{"compound": "InVRh2", "space_group": "P4/mmm", "method": "DFT (r2SCAN)", "modulus of elasticity in shear [GPa]": 79.5, "modulus of elasticity [GPa]": 210, "negative ratio of transverse to axial strain": 0.32, "volumetric mass density [g/cc]": 10.2, "hydrostatic bulk modulus [GPa]": 194, "universal anisotropy index (5G_V/G_R + K_V/K_R − 6)": 0.50}
{"compound": "Ga3Pt4TiCa2", "space_group": "P-4m2", "method": "DFT (r2SCAN)", "N_3d(E_F) of Ca in states/(eV·Ca atom)": 0.30, "N_3d(E_F) of Ti in states/(eV·Ti atom)": 1.34, "N_5d(E_F) of Pt in states/(eV·Pt atom)": 0.19, "N_4s(E_F) of Ga in states/(eV·Ga atom)": 0.052, "N_4p(E_F) of Ga in states/(eV·Ga atom)": 0.41}
{"compound": "Sc5Ni2Ir", "space_group": "I4/mcm", "system": "193Ir Mössbauer spectrum", "method": "DFT (r2SCAN)", "iridium isomer shift referenced to metallic iridium [mm/s]": 2.55}
{"compound": "Ge3Br5F", "space_group": "Cm", "method": "r2SCAN+rVV10", "shortest Ge–F distance [Å]": 1.82, "shortest Ge–Br distance [Å]": 2.48}